DFT results

an O vacancy in amorphous In-Ga-Zn oxide (In:Ga:Zn = 1:4:1), 174-atom sample no. 6 / HSE06 + transition-state theory with r2SCAN prefactors (remark: a learned potential made the glass; not checked against measurements; the highest saddle's energy is only estimated) / base-10 logarithm of the defect diffusivity in cm²/s at 100 °C, Fermi energy at the conduction band edge, with trapping at charge 0 -31.1 / base-10 logarithm of the defect diffusivity in cm²/s at 200 °C, Fermi energy at the conduction band edge, with trapping at charge 0 -24.8 / base-10 logarithm of the defect diffusivity in cm²/s at 300 °C, Fermi energy at the conduction band edge, with trapping at charge 0 -20.7 / base-10 logarithm of the defect diffusivity in cm²/s at 400 °C, Fermi energy at the conduction band edge, with trapping at charge 0 -17.7
oxygen vacancy (V_O) in amorphous indium gallium oxide with In:Ga = 1:2, model 1 (180 atoms/cell) / DD-PBE0 + transition-state theory with r2SCAN prefactors (remark: a learned potential made the glass; not checked against measurements; a lower path may be missing) / base-10 logarithm of the defect diffusivity in cm²/s at 100 °C, Fermi energy at the conduction band edge, with trapping at charge 0 -23.7 / base-10 logarithm of the defect diffusivity in cm²/s at 200 °C, Fermi energy at the conduction band edge, with trapping at charge 0 -18.5 / base-10 logarithm of the defect diffusivity in cm²/s at 300 °C, Fermi energy at the conduction band edge, with trapping at charge 0 -15.1 / base-10 logarithm of the defect diffusivity in cm²/s at 400 °C, Fermi energy at the conduction band edge, with trapping at charge 0 -12.8
O vacancy in amorphous In–Ga–Zn–O with a cation ratio In:Ga:Zn of 1:1:4, sample-averaged value / DD-PBE0 + transition-state theory with r2SCAN prefactors (remark: a learned potential made the glass; not checked against measurements) / log₁₀ Dq (cm² s⁻¹), q = +2, at 100 °C -22.2 / log₁₀ Dq (cm² s⁻¹), q = +2, at 200 °C -17.7 / log₁₀ Dq (cm² s⁻¹), q = +2, at 300 °C -14.8 / log₁₀ Dq (cm² s⁻¹), q = +2, at 400 °C -12.8
H_i defect in amorphous In-Ga-Zn oxide, cation ratio In:Ga:Zn = 5:1:6, model 4 (162 atoms/cell) / HSE06 + transition-state theory with r2SCAN prefactors (remark: a learned potential made the glass; the activation energy is too high, to judge by measurements) / log₁₀ Dq (cm² s⁻¹), q = +1, at 100 °C -15.0 / log₁₀ Dq (cm² s⁻¹), q = +1, at 200 °C -12.2 / log₁₀ Dq (cm² s⁻¹), q = +1, at 300 °C -10.3 / log₁₀ Dq (cm² s⁻¹), q = +1, at 400 °C -9.0
hydrogen interstitial (H_i) in low-density amorphous InGaZnO₄, density 5.53 g/cc, model 6 (168 atoms/cell) / r2SCAN + transition-state theory (remark: a learned potential made the glass; the activation energy is too high, to judge by measurements) / log₁₀ Dq (cm² s⁻¹), q = +1, at 100 °C -19.8 / log₁₀ Dq (cm² s⁻¹), q = +1, at 200 °C -16.3 / log₁₀ Dq (cm² s⁻¹), q = +1, at 300 °C -14.0 / log₁₀ Dq (cm² s⁻¹), q = +1, at 400 °C -12.4
H_i defect in amorphous In-Ga-Zn oxide, cation ratio In:Ga:Zn = 2:1:1, model 3 (171 atoms/cell) / DD-PBE0 + transition-state theory with r2SCAN prefactors (remark: a learned potential made the glass; the activation energy is too high, to judge by measurements; the highest saddle's energy is only estimated) / log₁₀ Dq (cm² s⁻¹), q = +1, at 100 °C -20.0 / log₁₀ Dq (cm² s⁻¹), q = +1, at 200 °C -15.7 / log₁₀ Dq (cm² s⁻¹), q = +1, at 300 °C -13.0 / log₁₀ Dq (cm² s⁻¹), q = +1, at 400 °C -11.1
O vacancy in amorphous In–Ga–Zn–O with a cation ratio In:Ga:Zn of 2:3:1, model 7 (174 atoms/cell) / HSE06 (relaxed in HSE06) + transition-state theory with r2SCAN prefactors (remark: a learned potential made the glass; not checked against measurements; a lower path may be missing) / base-10 logarithm of the defect diffusivity in cm²/s at 100 °C, Fermi energy at the conduction band edge, with trapping at charge 0 -24.0 / base-10 logarithm of the defect diffusivity in cm²/s at 200 °C, Fermi energy at the conduction band edge, with trapping at charge 0 -19.0 / base-10 logarithm of the defect diffusivity in cm²/s at 300 °C, Fermi energy at the conduction band edge, with trapping at charge 0 -15.8 / base-10 logarithm of the defect diffusivity in cm²/s at 400 °C, Fermi energy at the conduction band edge, with trapping at charge 0 -13.5
interstitial H in amorphous In-Zn-O with an In/Zn atomic ratio of 1/1, sample-averaged value / HSE06 + transition-state theory with r2SCAN prefactors (remark: a learned potential made the glass; the activation energy is too high, to judge by measurements) / log₁₀ Dq (cm² s⁻¹), q = +1, at 100 °C -17.3 / log₁₀ Dq (cm² s⁻¹), q = +1, at 200 °C -14.0 / log₁₀ Dq (cm² s⁻¹), q = +1, at 300 °C -11.8 / log₁₀ Dq (cm² s⁻¹), q = +1, at 400 °C -10.3
O vacancy in amorphous In–Ga–Zn–O with a cation ratio In:Ga:Zn of 3:1:1, model 3 (168 atoms/cell) / HISS + transition-state theory with r2SCAN prefactors (remark: a learned potential made the glass; not checked against measurements; the highest saddle's energy is only estimated) / base-10 logarithm of the defect diffusivity in cm²/s at 100 °C, Fermi energy at the conduction band edge, with trapping at charge 0 -22.1 / base-10 logarithm of the defect diffusivity in cm²/s at 200 °C, Fermi energy at the conduction band edge, with trapping at charge 0 -17.5 / base-10 logarithm of the defect diffusivity in cm²/s at 300 °C, Fermi energy at the conduction band edge, with trapping at charge 0 -14.5 / base-10 logarithm of the defect diffusivity in cm²/s at 400 °C, Fermi energy at the conduction band edge, with trapping at charge 0 -12.4
oxygen vacancy (V_O) in amorphous indium zinc oxide with In:Zn = 1:3, sample-averaged value / HSE06 + transition-state theory with r2SCAN prefactors (remark: a learned potential made the glass; not checked against measurements) / log₁₀ Dq (cm² s⁻¹), q = +2, at 100 °C -18.5 / log₁₀ Dq (cm² s⁻¹), q = +2, at 200 °C -14.8 / log₁₀ Dq (cm² s⁻¹), q = +2, at 300 °C -12.4 / log₁₀ Dq (cm² s⁻¹), q = +2, at 400 °C -10.8
interstitial H in amorphous In-Ga-O with an In/Ga atomic ratio of 1/5, model 1 (180 atoms/cell) / HSE06 (relaxed in HSE06) + transition-state theory with r2SCAN prefactors (remark: a learned potential made the glass; the activation energy is too high, to judge by measurements) / base-10 logarithm of the defect diffusivity in cm²/s at 100 °C, Fermi energy at the conduction band edge, with trapping at charge -1 -20.4 / base-10 logarithm of the defect diffusivity in cm²/s at 200 °C, Fermi energy at the conduction band edge, with trapping at charge -1 -16.4 / base-10 logarithm of the defect diffusivity in cm²/s at 300 °C, Fermi energy at the conduction band edge, with trapping at charge -1 -13.7 / base-10 logarithm of the defect diffusivity in cm²/s at 400 °C, Fermi energy at the conduction band edge, with trapping at charge -1 -11.9
O-site vacancy in the amorphous phase of In₂O₃, model 2 (180 atoms/cell) / HISS + transition-state theory with r2SCAN prefactors (remark: a learned potential made the glass; not checked against measurements; corrected for the glass's own relaxation) / log₁₀ Dq (cm² s⁻¹), q = +2, at 100 °C -15.0 / log₁₀ Dq (cm² s⁻¹), q = +2, at 200 °C -12.1 / log₁₀ Dq (cm² s⁻¹), q = +2, at 300 °C -10.3 / log₁₀ Dq (cm² s⁻¹), q = +2, at 400 °C -9.0